Calculated properties

Crystal, Symmetry, Functional, States at the Fermi level [per eV per atom]
Ag2BaMg3, C2/m, DFT (r2SCAN), 0.50
AgAl7Zn4, P-3m1, DFT (r2SCAN), 0.31
ordered LaGa3.5Al0.5, P-4m2, DFT (r2SCAN), 0.36
Ir3La6P, P21/m, DFT (r2SCAN), 0.54
TeZn, Cmcm, r2SCAN+rVV10, 0.26
MoP2V, Imm2, DFT (r2SCAN), 0.50
CaCuGe2, Cmcm, DFT (r2SCAN), 0.27
Ba2GeSi3, Fmmm, DFT (r2SCAN), 0.51
Au2PdPtSr8, P2/m, DFT (r2SCAN), 0.48
GdPo, P-6m2, r2SCAN+rVV10, 0.13
Ag4SbSn, P4mm, DFT (r2SCAN), 0.29
Mo6TaV3, P-1, DFT (r2SCAN), 0.60